First-principles data

Calculations on the (010) surface of RbKMgSnS4 (space group I222) with DFT-r2SCAN yield a surface energy γ of 0.25 J/m^2.
With r2SCAN+rVV10, we obtain for SrPbTe2 (space group R-3m) (remark: with spin-orbit coupling) a ΔE vs. competing phases of 31 meV/atom.
Calculations on Sc5Zr2Ta3Os10 (space group I4/mmm) with DFT-r2SCAN yield a shear modulus of elasticity of 120 GPa and a Young modulus of 307 GPa.
Calculations on HgSi2O4 (space group P3m1) with DFT-HSE06 yield a theoretical direct gap Eg^dir of 3.51 eV, a theoretical band gap including spin-orbit coupling of 2.83 eV, a density of 3.24 g/cc and a ΔE vs. competing phases of 40 meV/atom.
Calculations on HfCu6Ga2Al2Ge2 (space group Immm) with DFT-PBEsol yield a mean atomic volume of 13.9 Å3/atom.
With r2SCAN+rVV10, we obtain for LaMgSiO4F (space group C2/c) a shear modulus of elasticity of 57 GPa.
Calculations on AgCuSiS3 (space group Cc) with DFT-HSE06 yield a theoretical band-gap energy of 2.29 eV.
Calculations on Y2RuIr (space group Pmma) with DFT-r2SCAN yield a shear modulus of elasticity of 33 GPa and a Young modulus of 89 GPa.
Calculations on K19BaO(CN2)8F3 (space group Cm) with r2SCAN+rVV10 yield a mean atomic volume of 18.0 Å3/atom.
Calculations on Nb20Co3Pt6Al (space group Pm) with DFT-r2SCAN yield a density of 10.81 g/cc, a ΔE vs. competing phases of 36 meV/atom, a cohesive energy of the solid of 6.42 eV/atom and a density of states at the Fermi level of 0.78 per eV per atom.
Calculations on Cs3Pd4Sn2 (space group Fmm2) with r2SCAN+rVV10 (remark: the magnetic order is undecided) yield a net magnetic moment μ of 0.07 μB per atom.
With r2SCAN+rVV10, we obtain for Al2Cr2Se5 (space group R-3m) (remark: the magnetic order is undecided) a maximum local moment m_max of 3.54 Bohr magnetons, a μ0M of 0.00 T, an abs(P(EF)) of 0.00 % and an energy change from FM to the most stable non-FM ordering of -1 meV per magnetic atom.